Computed values

At the r2SCAN+rVV10 level, Fm-3m YSe(100) on F-43m InP(100), fit 2 shows a minimum atom–atom distance between film and substrate of 2.67 angstrom and an interface dipole of -3.54 eV.

At the r2SCAN+rVV10 level, I4/m Hf5Te4(100) deposited on Pca21 ZrO2(100) shows a minimum atom–atom distance between film and substrate of 2.08 angstrom and an interface dipole of -0.820 eV.